## fcc Rh(111) roughened by a compact island of about half a monolayer of its own atoms, surface unit cell of area 100 Å²
r²SCAN results
remark: not checked against measurements
k∥-conserving fraction of electron reflection: 0.32
fraction of electrons reflected into a different band: 0.47

## plasma-free ALD of iridium on (111)-oriented iridium using cyclopentadienyliridium dicarbonyl and then H2, doses: 10 Pa for 2 s then 100 Pa for 10 s, with 5 s purges
a mean-field microkinetic model on r2SCAN+rVV10//rev-vdW-DF2 (worse than guessing on published processes) results
remark: this model missed its lab check; the precursor already loosens a ligand as it lands; the model has no sink for the precursor's carbon, so any that stays limits growth; the window has gaps; near this end, the cycles swing, perhaps falsely, and their mean is taken
lower bound of the atomic layer deposition temperature window, scanned over 50–400 °C: 225 °C